Computed values

Compound & Space group & Functional & Result \\
\hline
Zr₂Au₄Cd₃ & No. 12 & PET-MAD-S 1.6 (machine-learned potential) & arithmetic mean of the Voigt and Reuss shear moduli 22.34 GPa; isotropic Young's modulus in the Voigt–Reuss–Hill (VRH) scheme 62.60 GPa; VRH Poisson's ratio 0.401; longitudinal wave velocity of the polycrystalline aggregate 3.304 km/s; S-wave velocity of the polycrystalline material 1.342 km/s; θD from elastic constants 168.2 K \\
W6AgSe8 & R-3 & SevenNet-l3i5 (machine-learned potential) & arithmetic mean of the Voigt and Reuss shear moduli 15.26 GPa; isotropic Young's modulus in the Voigt–Reuss–Hill (VRH) scheme 41.42 GPa; elastic tensor component C11 53.98 GPa; elastic tensor component C12 25.00 GPa; elastic tensor component C13 45.36 GPa; elastic tensor component C33 178.3 GPa \\
BaY₂Hg₄ & No. 71 & SevenNet-l3i5 (machine-learned potential) & arithmetic mean of the Voigt and Reuss shear moduli 12.97 GPa; isotropic Young's modulus in the Voigt–Reuss–Hill (VRH) scheme 35.21 GPa; VRH Poisson's ratio 0.357; longitudinal wave velocity of the polycrystalline aggregate 2.566 km/s; S-wave velocity of the polycrystalline material 1.208 km/s; θD from elastic constants 130.5 K \\
In₄GaSb₅ & No. 82 & LDA & arithmetic mean of the Voigt and Reuss shear moduli 24.37 GPa; isotropic Young's modulus in the Voigt–Reuss–Hill (VRH) scheme 62.56 GPa; elastic tensor component C11 75.55 GPa; elastic tensor component C12 31.62 GPa; elastic tensor component C13 37.11 GPa; elastic tensor component C33 70.43 GPa \\
CoPdN3 & R3c & PET-OMAD-S (machine-learned potential) & arithmetic mean of the Voigt and Reuss shear moduli 114.4 GPa; isotropic Young's modulus in the Voigt–Reuss–Hill (VRH) scheme 297.6 GPa; elastic tensor component C11 416.5 GPa; elastic tensor component C12 186.0 GPa; elastic tensor component C13 178.1 GPa; elastic tensor component C33 334.9 GPa \\
CsZn₂I₅ & No. 5 & r2SCAN & arithmetic mean of the Voigt and Reuss shear moduli 4.31 GPa; isotropic Young's modulus in the Voigt–Reuss–Hill (VRH) scheme 11.00 GPa; VRH Poisson's ratio 0.275; longitudinal wave velocity of the polycrystalline aggregate 1.784 km/s; S-wave velocity of the polycrystalline material 0.994 km/s \\
PdCu₂Li₂ & No. 166 & PET-OMat-S (machine-learned potential) & arithmetic mean of the Voigt and Reuss shear moduli 23.99 GPa; isotropic Young's modulus in the Voigt–Reuss–Hill (VRH) scheme 64.80 GPa; elastic tensor component C11 131.4 GPa; elastic tensor component C12 48.45 GPa; elastic tensor component C13 35.26 GPa; elastic tensor component C33 150.3 GPa \\
MgHgS2 & Cm & PET-OMat-S (machine-learned potential) & arithmetic mean of the Voigt and Reuss shear moduli 17.70 GPa; isotropic Young's modulus in the Voigt–Reuss–Hill (VRH) scheme 47.69 GPa; VRH Poisson's ratio 0.347; longitudinal wave velocity of the polycrystalline aggregate 3.961 km/s; S-wave velocity of the polycrystalline material 1.917 km/s; θD from elastic constants 219.6 K \\
LiH₃N₃C₃O₃Cl & No. 160 & PBEsol & arithmetic mean of the Voigt and Reuss shear moduli 7.59 GPa; isotropic Young's modulus in the Voigt–Reuss–Hill (VRH) scheme 20.79 GPa; elastic tensor component C11 87.79 GPa; elastic tensor component C12 57.77 GPa; elastic tensor component C13 6.48 GPa \\
Ag₂CaCl₄ & No. 12 & r2SCAN & arithmetic mean of the Voigt and Reuss shear moduli 7.14 GPa; isotropic Young's modulus in the Voigt–Reuss–Hill (VRH) scheme 19.58 GPa; VRH Poisson's ratio 0.371; longitudinal wave velocity of the polycrystalline aggregate 3.089 km/s; S-wave velocity of the polycrystalline material 1.399 km/s \\
Zr₂TaNbGe₂ & No. 71 & PET-OMAD-S (machine-learned potential) & arithmetic mean of the Voigt and Reuss shear moduli 64.89 GPa; isotropic Young's modulus in the Voigt–Reuss–Hill (VRH) scheme 168.8 GPa; VRH Poisson's ratio 0.300; longitudinal wave velocity of the polycrystalline aggregate 4.988 km/s; S-wave velocity of the polycrystalline material 2.664 km/s; θD from elastic constants 336.8 K \\
TaIr₂Co & No. 38 & MACE-MPA-0 (machine-learned potential) & arithmetic mean of the Voigt and Reuss shear moduli 143.8 GPa; isotropic Young's modulus in the Voigt–Reuss–Hill (VRH) scheme 374.9 GPa; VRH Poisson's ratio 0.304; longitudinal wave velocity of the polycrystalline aggregate 5.290 km/s; S-wave velocity of the polycrystalline material 2.807 km/s; θD from elastic constants 385.6 K \\